First-principles data

C on O's site next to Ga on Al's site in alpha-Al2O3 (space group R-3c) (charge 0, spin 1, about C1 symmetry, nucleus: Al with 5 O at 1.85 to 1.99 Å and 1 C at 1.94 Å, 1.94 Å from the atom with the most spin) was studied in r2SCAN on HSE06 geometries (remark: the isotropic part lacks core polarization), where its ²⁷Al isotropic hyperfine coupling constant equals 3.34 MHz and its ²⁷Al dipolar hyperfine coupling b (A∥ = a_iso + 2b) equals 3.77 MHz.